InGaZnO4 in a low-density amorphous state at 5.24 g/cm³, In atom (bonded to 5 O; 3.61 Å from the defect) at an O vacancy holding one H (charge -1; as H on metal; the missing O was bonded to 1 In, 1 Ga and 1 Zn; nearest metals Ga at 1.7 Å, Zn at 1.9 Å, Zn at 2.9 Å, In at 3.2 Å and In at 3.6 Å) / DFT-r2SCAN (remark: not checked against measurements; a learned potential made the glass; it may ionize in a larger cell; metals trap two of the electrons, and in HSE06 such forms are almost never as stable as charge +1; without the cell's charged background, about 0.2 eV higher per unit of positive charge; with the core hole its sign may differ) / initial-state In 1s binding-energy shift (relative to its element's mean in the defect-free film) -0.14 eV / initial-state In 1s binding-energy shift (relative to the same atom without the defect) -0.17 eV
amorphous 10:1:1 indium-gallium-zinc oxide, In atom (neighbours O at 2.12, 2.18, 2.19, 2.19 and 2.44 Å; H at 1.78 Å; nearest metal Ga at 3.19 Å; 1.78 Å from the defect) at interstitial H (charge -1; as H on metal; nearest metals In at 1.8 Å, In at 2.0 Å, Ga at 3.2 Å, In at 3.3 Å and Zn at 3.5 Å) / DFT-r2SCAN (remark: not checked against measurements; a learned potential made the glass; usually not the lowest form at this charge; without the cell's charged background, about 0.2 eV higher per unit of positive charge; with the core hole its sign may differ) / initial-state In 1s binding-energy shift (relative to its element's mean in the defect-free film) -0.22 eV / initial-state In 1s binding-energy shift (relative to the same atom without the defect) -0.24 eV
amorphous 4:1:1 indium-gallium-zinc oxide, In atom (with a share of the trapped electrons; neighbours O at 2.18, 2.21, 2.27 and 2.55 Å; nearest metal In at 2.73 Å; 3.71 Å from the defect) at an O vacancy holding one H (charge -1; as H on metal; the missing O was bonded to 3 In and 1 Zn; nearest metals Zn at 1.6 Å, In at 2.1 Å, In at 2.2 Å, In at 3.6 Å and In at 3.7 Å) / DFT-r2SCAN (remark: not checked against measurements; a learned potential made the glass; it may ionize in a larger cell; metals trap two of the electrons, and in HSE06 such forms are almost never as stable as charge +1; includes a lasting rearrangement of the glass; without the cell's charged background, about 0.2 eV higher per unit of positive charge; with the core hole its sign may differ) / initial-state In 1s binding-energy shift (relative to its element's mean in the defect-free film) 0.48 eV / initial-state In 1s binding-energy shift (relative to the same atom without the defect) 0.33 eV
amorphous In-Ga-Zn oxide (In:Ga:Zn = 5:1:3), In atom (bonded to 6 O; 3.92 Å from the defect) at interstitial H (charge -1; as H on metal; nearest metals Zn at 1.7 Å, In at 1.9 Å, In at 2.9 Å, Zn at 3.1 Å and In at 3.5 Å) / DFT-r2SCAN (remark: not checked against measurements; a learned potential made the glass; usually not the lowest form at this charge; includes a lasting rearrangement of the glass; without the cell's charged background, about 0.2 eV higher per unit of positive charge; with the core hole its sign may differ) / initial-state In 1s binding-energy shift (relative to its element's mean in the defect-free film) -0.18 eV / initial-state In 1s binding-energy shift (relative to the same atom without the defect) -0.44 eV
amorphous 2:1:2 indium-gallium-zinc oxide, In atom (bonded to 5 O and 1 H; to 6 O without the defect; 2.01 Å from the defect) at interstitial H (charge -1; as H on metal; nearest metals In at 1.9 Å, In at 2.0 Å, Zn at 3.1 Å, Zn at 3.2 Å and In at 3.3 Å) / DFT-r2SCAN (remark: not checked against measurements; a learned potential made the glass; the structure isn't a minimum in HSE06; usually not the lowest form at this charge; without the cell's charged background, about 0.2 eV higher per unit of positive charge; with the core hole its sign may differ) / initial-state In 1s binding-energy shift (relative to its element's mean in the defect-free film) -0.29 eV / initial-state In 1s binding-energy shift (relative to the same atom without the defect) 0.22 eV
amorphous In-Zn oxide (In:Zn = 2:1), In atom (with a share of the trapped electrons; neighbours O at 2.14, 2.16, 2.20 and 2.42 Å; nearest metal In at 2.80 Å; 2.84 Å from the defect) at interstitial H (charge -1; as a hydroxyl; nearest metals In at 2.5 Å, In at 2.8 Å, In at 2.8 Å, In at 3.1 Å and In at 3.4 Å) / DFT-r2SCAN (remark: not checked against measurements; a learned potential made the glass; metals trap two of the electrons, and in HSE06 such forms are almost never as stable as charge +1; includes a lasting rearrangement of the glass; without the cell's charged background, about 0.2 eV higher per unit of positive charge; with the core hole its sign may differ) / initial-state In 1s binding-energy shift (relative to its element's mean in the defect-free film) 0.14 eV / initial-state In 1s binding-energy shift (relative to the same atom without the defect) 0.51 eV
amorphous In-Ga-Zn oxide (In:Ga:Zn = 4:2:3), In atom (bonded to 6 O; 3.84 Å from the defect) at interstitial H (charge +1; as a hydroxyl; nearest metals Zn at 2.4 Å, In at 2.4 Å, In at 2.7 Å, In at 2.8 Å and In at 3.0 Å) / DFT-r2SCAN (remark: not checked against measurements; a learned potential made the glass; without the cell's charged background, about 0.2 eV higher per unit of positive charge; with the core hole its sign may differ) / initial-state In 1s binding-energy shift (relative to its element's mean in the defect-free film) -0.21 eV / initial-state In 1s binding-energy shift (relative to the same atom without the defect) 0.10 eV
amorphous In-Ga-Zn oxide (In:Ga:Zn = 1:2:1), In atom (bonded to 5 O; 3.86 Å from the defect) at an O vacancy holding one H (charge -1; as H on metal; the missing O was bonded to 1 In, 1 Ga and 1 Zn; nearest metals In at 2.0 Å, Zn at 2.1 Å, Ga at 2.6 Å, Ga at 3.2 Å and Zn at 3.5 Å) / DFT-r2SCAN (remark: not checked against measurements; a learned potential made the glass; metals trap two of the electrons, and in HSE06 such forms are almost never as stable as charge +1; includes a lasting rearrangement of the glass; without the cell's charged background, about 0.2 eV higher per unit of positive charge; with the core hole its sign may differ) / initial-state In 1s binding-energy shift (relative to its element's mean in the defect-free film) 0.55 eV / initial-state In 1s binding-energy shift (relative to the same atom without the defect) 0.20 eV
amorphous 2:1:1 indium-gallium-zinc oxide, In atom (neighbours O at 2.07, 2.16, 2.22, 2.31 and 2.42 Å; H at 1.88 Å; nearest metal Zn at 3.01 Å; 1.88 Å from the defect) at an O vacancy holding two H (charge 0; as two H on metals; the missing O was bonded to 2 In and 2 Zn; nearest metals Zn at 2.0 Å, In at 2.1 Å, In at 2.2 Å, Zn at 2.5 Å and Zn at 3.4 Å) / DFT-r2SCAN (remark: not checked against measurements; a learned potential made the glass; with the core hole its sign may differ) / initial-state In 1s binding-energy shift (relative to its element's mean in the defect-free film) 0.41 eV / initial-state In 1s binding-energy shift (relative to the same atom without the defect) -0.02 eV
amorphous In-Ga-Zn oxide (In:Ga:Zn = 5:1:6), In atom (bonded to 5 O; 2.49 Å from the defect) at interstitial H (charge -1; as H on metal; nearest metals In at 1.9 Å, Zn at 1.9 Å, Zn at 2.4 Å, In at 2.5 Å and Ga at 3.2 Å) / DFT-r2SCAN (remark: not checked against measurements; a learned potential made the glass; usually not the lowest form at this charge; without the cell's charged background, about 0.2 eV higher per unit of positive charge; with the core hole its sign may differ) / initial-state In 1s binding-energy shift (relative to its element's mean in the defect-free film) 0.34 eV / initial-state In 1s binding-energy shift (relative to the same atom without the defect) 0.00 eV
amorphous InGaO_x (In/Ga = 1/1), In atom (bonded to 6 O; 2.70 Å from the defect) at interstitial H (charge +1; as a hydroxyl; nearest metals Ga at 2.4 Å, In at 2.7 Å, Ga at 3.0 Å, Ga at 3.0 Å and In at 3.1 Å) / DFT-r2SCAN (remark: not checked against measurements; a learned potential made the glass; without the cell's charged background, about 0.2 eV higher per unit of positive charge; with the core hole its sign may differ) / initial-state In 1s binding-energy shift (relative to its element's mean in the defect-free film) -0.46 eV / initial-state In 1s binding-energy shift (relative to the same atom without the defect) -0.15 eV
amorphous In-Ga-Zn oxide (In:Ga:Zn = 3:2:1), In atom (bonded to 6 O; 3.82 Å from the defect) at interstitial H (charge -1; as H on metal; nearest metals In at 1.9 Å, In at 2.0 Å, Ga at 2.8 Å, Ga at 3.0 Å and In at 3.5 Å) / DFT-r2SCAN (remark: not checked against measurements; a learned potential made the glass; the structure isn't a minimum in HSE06; usually not the lowest form at this charge; without the cell's charged background, about 0.2 eV higher per unit of positive charge; with the core hole its sign may differ) / initial-state In 1s binding-energy shift (relative to its element's mean in the defect-free film) -0.01 eV / initial-state In 1s binding-energy shift (relative to the same atom without the defect) 0.08 eV
non-crystalline In2O3, In atom (with a share of the trapped electrons; neighbours O at 2.08, 2.13, 2.17 and 2.59 Å; nearest metal In at 2.89 Å; 1.43 Å from the defect) at an O vacancy holding one H (charge -1; as H on metal; the missing O was bonded to 3 In; nearest metals In at 1.4 Å, In at 1.9 Å, In at 2.3 Å, In at 3.1 Å and In at 3.8 Å) / DFT-r2SCAN (remark: not checked against measurements; a learned potential made the glass; metals trap two of the electrons, and in HSE06 such forms are almost never as stable as charge +1; without the cell's charged background, about 0.2 eV higher per unit of positive charge; with the core hole its sign may differ) / initial-state In 1s binding-energy shift (relative to its element's mean in the defect-free film) 0.46 eV / initial-state In 1s binding-energy shift (relative to the same atom without the defect) 0.25 eV
amorphous In-Ga-Zn oxide (In:Ga:Zn = 3:1:1), In atom (bonded to 6 O; 3.43 Å from the defect) at an O vacancy (charge +2; the missing O was bonded to 3 In; nearest metals In at 2.2 Å, In at 2.2 Å, In at 2.7 Å, In at 3.4 Å and In at 3.6 Å) / DFT-r2SCAN (remark: not checked against measurements; a learned potential made the glass; includes a lasting rearrangement of the glass; without the cell's charged background, about 0.2 eV higher per unit of positive charge; with the core hole its sign may differ) / initial-state In 1s binding-energy shift (relative to its element's mean in the defect-free film) 0.29 eV / initial-state In 1s binding-energy shift (relative to the same atom without the defect) 0.20 eV
amorphous 3:1:2 indium-gallium-zinc oxide, In atom (bonded to 6 O; 3.38 Å from the defect) at interstitial H (charge +1; as a hydroxyl; nearest metals In at 2.6 Å, In at 2.7 Å, In at 2.8 Å, Ga at 2.8 Å and In at 2.9 Å) / DFT-r2SCAN (remark: not checked against measurements; a learned potential made the glass; without the cell's charged background, about 0.2 eV higher per unit of positive charge; with the core hole its sign may differ) / initial-state In 1s binding-energy shift (relative to its element's mean in the defect-free film) 0.15 eV / initial-state In 1s binding-energy shift (relative to the same atom without the defect) 0.18 eV